DFT results

- gas-phase dissociative electron attachment e⁻ + SiCl2(OEt) → SiCl2⁻ + OEt: B2GP-PLYP-D3(BJ)//ωB97X-D3(BJ) (remark: not checked against measurements; a structure keeps a stray imaginary mode) thermochemical threshold at 0 K 1.94 eV
- gas-phase DEA channel Si(NSi<sub>2</sub>H<sub>6</sub>) + e⁻ → Si⁻ + NSi<sub>2</sub>H<sub>6</sub>: B2GP-PLYP-D3(BJ)//ωB97X-D3(BJ) (remark: not checked against measurements) thermochemical threshold at 0 K 3.33 eV
- the gas-phase dissociative electron attachment e⁻ + OsO2F → OsO2 + F⁻: B2GP-PLYP-D3(BJ)//ωB97X-D3(BJ) (remark: not checked against measurements) thermochemical threshold at 0 K 1.69 eV
- gas-phase dissociative ionization e⁻ + Cu(hfac)(vtms) → Cu(hfac)⁺ + SiMe3(vinyl) + 2 e⁻, hfac: hexafluoroacetylacetonato, vtms: vinyltrimethylsilane: B2GP-PLYP-D3(BJ)//ωB97X-D3(BJ) (remark: not checked against measurements; the double hybrid and the other functionals disagree) thermochemical threshold at 0 K 11.58 eV
- the gas-phase dissociative electron attachment e⁻ + ReO2Me → ReO2⁻ + CH3: r2SCAN-D4//ωB97X-D3(BJ) (remark: not checked against measurements) thermochemical threshold at 0 K 1.00 eV
- gas-phase dissociative electron attachment e⁻ + HiPr-fmd → (CH3)2CHNHCHNC(CH3)2 + H⁻, parent molecule: N,N'-diisopropylformamidine: PBE0-D3(BJ)//ωB97X-D3(BJ) (remark: not checked against measurements) thermochemical threshold at 0 K 2.79 eV
- gas-phase dissociative electron attachment e⁻ + Ru(EtCp)(CO) → Ru(EtCp)⁻ + CO: r2SCAN-D4//ωB97X-D3(BJ) (remark: not checked against measurements; a ground state's spin is unsure) thermochemical threshold at 0 K 2.19 eV
- electron-induced loss of a singly charged hydrogen cation from gas-phase HfH<sub>2</sub>F leaving neutral HfHF and 2 free electrons: CCSD(T)//ωB97X-D3(BJ) (remark: not checked against measurements; a structure keeps a stray imaginary mode) thermochemical threshold at 0 K 16.72 eV
- the gas-phase dissociative electron attachment e⁻ + WCl5(NCO) → WCl4(NCO) + Cl⁻: ωB97M-V//ωB97X-D3(BJ) (remark: not checked against measurements; far from the other functionals) thermochemical threshold at 0 K -1.63 eV
- the gas-phase dissociative ionization e⁻ + ZnClI → ZnCl⁺ + I + 2 e⁻: CCSD(T)//ωB97X-D3(BJ) (remark: not checked against measurements) thermochemical threshold at 0 K 12.16 eV
- gas-phase dissociative ionization e⁻ + TeCl(NEtMe) → Te(NEtMe)⁺ + Cl + 2 e⁻: CCSD(T)//ωB97X-D3(BJ) (remark: not checked against measurements; a ground state's spin is unsure) thermochemical threshold at 0 K 9.99 eV
- the gas-phase dissociative electron attachment e⁻ + Hf(EtCp)(NMe2)2 → Hf(EtCp)(NMe2) + NMe2⁻: PBE0-D3(BJ)//ωB97X-D3(BJ) (remark: not checked against measurements) thermochemical threshold at 0 K 3.53 eV
- gas-phase dissociative ionization e⁻ + Sn(NMe2)4 → Sn(NMe2)3⁺ + NMe2 + 2 e⁻: B2GP-PLYP-D3(BJ)//ωB97X-D3(BJ) (remark: not checked against measurements) thermochemical threshold at 0 K 8.62 eV
- gas-phase dissociative electron attachment e⁻ + MeSO3H → CH3SO3 + H⁻, parent molecule: methanesulfonic acid: ωB97M-V//ωB97X-D3(BJ) (remark: not checked against measurements) thermochemical threshold at 0 K 3.84 eV
- gas-phase dissociative ionization e⁻ + BMe(OMe)2 → B(OMe)2⁺ + CH3 + 2 e⁻: r2SCAN-D4//ωB97X-D3(BJ) (remark: not checked against measurements) thermochemical threshold at 0 K 10.36 eV
- gas-phase dissociative ionization e⁻ + InH2(OSiMe3) → InH(OSiMe3)⁺ + H + 2 e⁻: ωB97M-V//ωB97X-D3(BJ) (remark: not checked against measurements) thermochemical threshold at 0 K 9.69 eV